Calculated properties

Arsenic substituting for germanium (site 1 of 3) in La2Ni3MnGe4 (P-4m2, no. 115) (sublattice concentration 1/16) was studied in DFT (r2SCAN), where its near-Fermi-level density of states (DOS, window half-width ≈ 0.4 eV) equals 0.531 states/eV per atom, its spin polarisation near the Fermi level equals 3.92 %, its total spin moment per cell equals 14.05 μ_B and its highest spin magnetic moment among all atomic sites equals 3.807 μ_B.

The (100) face of HfCu4Zn4 (I4/mmm, no. 139) (4.2 Å thick) was studied in DFT (r2SCAN), where its mean NN distance equals 2.600 Å, its slab thickness d between the centres of the outermost atoms equals 2.840 Å and its minimum interatomic distance equals 2.577 Å.

Within hybrid DFT (HSE06), the (10-10) face of Mn5Rh (P-62m, no. 189) (15.1 Å thick) (remark: doubtful: it includes the strain energy of another functional's geometry) is found to have a surface energy per unit area of 2.89 J/m^2.

Within MACE-MPA-0 (machine-learned potential), the (110) face of double perovskite Ba2CdTeO6 (5.9 Å thick) is found to have a surface energy per unit area of 0.91 J/m^2.